DFT results

Crystal	Space group	System	Functional	Remark	Result
antipolar orthorhombic (Pbca) Hf0.5Zr0.5O2 with Ba on 3.12% of the cation sites and compensating vacancies on 1.56% of the O sites	-	clamped to the polar phase's (111) plane at 0% biaxial strain, in its own lowest orientation, one quasi-random Zr16Hf15BaO63 cell	r²SCAN+rVV10	not checked against measurements	energy referenced to the polar Pca21 film -16.2 meV per formula unit
α-Ga2O3 (R-3c) with Sb on 3.12% of the Ga sites (1.3×10²¹ cm⁻³)	-	periodic array of neutral dopants, at the undoped r2SCAN lattice, no spin-orbit coupling	HSE06 on r²SCAN geometries	not checked against measurements	VBM energy of the doped crystal relative to the pristine VBM, after alignment at the host cores -0.017 eV; VBM spectral weight 95 %; Sb character of the VBM 0.5 %
corundum (aluminum(III) oxide)	-	Ag$_\text{i}$, charge 0, spin 1/2, about C3 symmetry, nucleus: Ag with 2 Al at 2.17 to 2.41 Å and 6 O at 2.22 to 2.27 Å, part of the defect, 2.17 Å from the atom with the most spin	r²SCAN on HSE06 geometries	this charge is never the stable one	net unpaired spin inside the atomic Voronoi polyhedron 0.178 electrons
polar orthorhombic (Pca21) HfO2 with La on 6.25% of the cation sites and compensating vacancies on 1.56% of the O sites	-	clamped to the polar phase's (001) plane at -2% biaxial strain, in its own lowest orientation, one quasi-random Hf30La2O63 cell	HSE06 on r²SCAN+rVV10 geometries	not checked against measurements	calculated energy band gap (counting any defect levels) 5.13 eV
Re solute diffusion in the bcc Mo lattice	-	-	r²SCAN	this method missed its lab check	migration energy of the Re–vacancy pair on Mo sites 1.68 eV
cubic zirconium(III) nitride	Fm$\bar{3}$m	Fe diffusing by the vacancy mechanism, substituting for N, as a complex with a vacant N site	PBEsol on r²SCAN geometries	not checked against measurements	solute–vacancy binding enthalpy at 0 K (positive when the pair is bound) 0.01 eV
the reaction Ru(C6H6)(chd)* + O* → Ru(cyclo[CCHCHCHCHCH])(chd)* + OH* on Ru(0001) precovered with 7.5 O per nm²	-	1.59 nm² cell, chd: 1,3-cyclohexadiene	harmonic transition-state theory on RPBE//rev-vdW-DF2	a lower path, on which other bonds change too, may exist; may be too fast, as any rise to the separated fragments isn't counted	log10 of the forward rate constant in s⁻¹ at 200 °C, per site at unit coverages 3.3; log10 of the forward rate constant in s⁻¹ at 300 °C, per site at unit coverages 5.0; log10 of the forward rate constant in s⁻¹ at 400 °C, per site at unit coverages 6.2
α-quartz SiO$_2$(10$\bar{1}$0) with 7.6 × 10¹⁴ vicinal silanols cm⁻²	-	etch step (*O)3SiF + HF(g) → (*O)2SiF2 + *OH (HF breaking the Si-O back bond), simulation box with 1.31 nm² in-plane area	HSE06-D3(BJ)//r²SCAN+rVV10 with a ωB97M-V cluster correction	r2SCAN+rVV10 missed its lab check on barriers; a lower path may exist	E(TS) − E(adsorbed reactants) 1.92 eV; ΔE‡ measured from the separated reactants 1.26 eV; backward barrier 1.59 eV
diamond-cubic germanium	Fd$\bar{3}$m	(Sb$_\text{Ge}$–S$_\text{Ge}$) defect complex, at the measured lattice, charge +1, atom: Sb with 3 Ge at 2.61 to 2.62 Å and 1 S at 3.31 Å, part of the defect	r²SCAN ΔSCF	such values missed their lab check, which had only other elements; one k-point can split like atoms by about 0.3 eV	Sb 3d core-level shift with respect to Sb_Ge in the +1 charge state -0.81 eV; initial-state Sb 3d binding-energy shift with respect to the Sb_Ge defect with charge +1 -0.86 eV; Sb 3d XPS shift due to final-state effects (referenced to antimony substituting for germanium in the +1 charge state) 0.05 eV
bixbyite diindium trioxide	Ia$\bar{3}$	Fe$_\text{i}$, charge state +2, 4 unpaired electrons	r²SCAN + T-matrix	not checked against measurements; the defect's scattering is probably a little low; a charged defect's resonance can depend on the cell's size; leaves out scattering by the defect's spin or reorientation; rough, as an atom is too loosely held to be harmonic	f$_{res}$,min from the phonon scattering phase shifts, sharp or broad resonance 0.82 THz
Ir(111) with 0.25 ML of O in fcc hollows, (2×2)	-	band of the skeletal bend at CH bonded to two C and Ru (mixed with the bend of CH bonded to two C and Ru; the 2nd highest in wavenumber of 3 such; one mode per cell) at the reacting site after the step Ru(EtCp)2 → C14H17Ru* + H* (Ru(EtCp)2 dissociates at a C-H bond of an ethyl's CH3), computational cell 1.0 nm² in area	r²SCAN+rVV10	not checked against measurements; the product may have lower forms	I$_{IR}$ per cell (E ⊥ surface) 0.0 km/mol
otherwise H-covered InN(0001)	-	reaction H2(g) + C2H5* → H* + C2H6(g) (exchange with a surface group; the molecule's H atom bonds to the surface group's C atom, and the rest of the molecule stays on the surface) at a surface In atom, H on three top atoms in four, a neighbouring In bears H, 1.30 nm² cell	r²SCAN+rVV10	not checked against measurements	surface reaction barrier from the adsorbed reactant, E$_{act}$ 0.98 eV; apparent barrier referenced to separated reactants 0.80 eV; ΔE‡_rev (adsorbed products) 1.40 eV
reaction Al(CH3CH(CH2)CH3)3(g) + RuCp2(g) → RuAl(s) + 23/8 CH3C(CH2)CH3(g) + 7/2 CH3CCH(g)	-	-	ωB97M-V with measured sublimation enthalpies and rev-vdW-DF2's formation energy of the solid	this method missed its lab check	ΔH$_r$ at 298 K 5.06 eV
wurtzite gallium mononitride	P6$_3$mc	(Cd$_\text{Ga}$–B$_\text{Ga}$) defect complex, C1 geometry, q = -1	HSE06 at r²SCAN's lattice	-	length of the shortest B–N bond at the defect center 1.577 Å
(2×1)-reconstructed Si(100) surface with one Si–OH and one Si–H per dimer, all Si–OH on the same side of the row	-	surface Si atom (bonded to H and 2 Si, and to P of the adsorbate; 1.5 Å below the adsorbate-free surface's top heavy atom) beside reacted PCl3 (split into Cl2P (on Si) and Cl (on Si)), adsorbate coverage of 0.85 per nm²	r²SCAN on r²SCAN+rVV10 geometries	the surface is metastable, as it has a lower form; other products may be lower	ground-state Bader charge of Si 0.93 e; Bader atomic charge q(Si) in the core-hole final state, hole charge counted -0.37 e
SiHCl$_3$* → SiHCl$_2$* + Cl* over Ni-terminated δ-phase Ni$_2$Si(100) (setting b < a < c) carrying 22.9 Ni atoms nm⁻²	-	slab area 1.05 × 10⁻¹⁴ cm² per cell	rev-vdW-DF2	this method missed its lab check on clean surfaces' barriers; the saddle is mainly another motion than the bond's breaking	reverse barrier referenced to the products adsorbed separately 2.43 eV; apparent activation barrier, referenced to the gas-phase reactant -0.77 eV
reaction ScCp2Cl* → ScCp2* + Cl* on Al/Sc-terminated Al3Sc(111) precovered with 10.3 H per nm²	-	slab area 2.03 × 10⁻¹⁴ cm² per cell	RPBE//rev-vdW-DF2	-	E$_{TS}$(covered) − E$_{TS}$(clean), both relative to the gas phase 0.59 eV
WO3	P21/c	interstitial Fe	r²SCAN with HSE06 band edges	a lower state may be missing; less sure for a partly filled d or f shell; the host's gap is unsure	(+3/+2) triple donor level above the valence band 2.51 eV; (+3/+2) triple donor level below the conduction band 0.60 eV
a-In-Ga-O (cation ratio In:Ga = 2:1)	-	In atom (bonded to 7 O; to 6 O without the defect; 3.65 Å from the defect) at interstitial H (charge -1; as a hydroxyl; nearest metals In at 2.6 Å, In at 2.6 Å, In at 2.8 Å, In at 2.9 Å and In at 3.3 Å)	LAK on r²SCAN geometries	such values missed their lab check, which had only other elements; a learned potential made the glass; metals trap two of the electrons, and in HSE06 such forms are almost never as stable as charge +1	¹¹⁵In NMR quadrupolar coupling parameter C_Q -222 MHz
polar Pca2₁ phase of ZrO$_2$ with 6.25 cat.% La and compensating vacancies on 1.56% of O sites	-	+1% biaxial strain relative to the polar phase's (111) plane, lowest-energy orientation for this phase, one Zr$_{30}$La$_2$O$_{63}$ SQS cell	r²SCAN	not checked against measurements	energy referenced to the polar Pca21 film 0.0 meV per formula unit
Si(001)–Si$_2$N$_2$O interface	-	N atom (bonded to 1 H at 1.03 Å and 3 Si at 1.83 to 1.93 Å; 4.6 Å from the defect's centre; 4.7 Å into the amorphous Si2N2O from the other interface) at an O vacancy (charge +2; 2.8 Å into the amorphous Si2N2O from the interface) in a stack	HSE06 ΔSCF	atoms' shifts narrowly missed their lab check; one small model of the interface	ΔE$_B$(N 1s) relative to the same atom in the defect-free system 2.53 eV
amorphous Ta$_2$O$_5$ surface at a coverage of 4.7 OH per nm²	-	Hf atom (in C8H26HfN4; bonded to 4 N, and to 2 O of the surface) of reacted Hf(NMe2)4 (turned into C8H26HfN4 (with H2 from the slab, on O)), adsorbate coverage of 0.79 per nm²	r²SCAN ΔSCF on r²SCAN+rVV10 geometries	its lab check passed, but had no case like this; one small patch, and a learned potential made the glass; the surface is metastable, as it has a lower form; its calibration, in a metal, may not carry over; other products may be lower; less sure for a transition metal in a compound	BE(Hf 4f7/2) relative to E$_{vac}$ of the surface prior to adsorption (single-line experimental calibration) 21.00 eV
gaseous IrF4I2	-	-	PBE0-D3(BJ)//ωB97X-D3(BJ)	the doublet is spin-contaminated, so the true gap may be twice this; a species has a lower, rearranged form; strong spin-orbit coupling is left out	E(S = 1/2) − E(S = 3/2) 18.5 kJ/mol
Si at an Ta site in a-Ir$_{45}$Ta$_{55}$	-	mean of the per-site values	RPBE on r²SCAN geometries	not checked against measurements; a learned potential made the glass; only 2 sites gave a value	energy of substitution with Si and Ta chemical potentials taken from the bulk elements -0.61 eV